DFT results

Compound, Symmetry, Functional, Formation enthalpy [eV per atom]
FeRuPd6Ni4, "C2/m, monoclinic", SevenNet-l3i5 (machine-learned potential), 0.03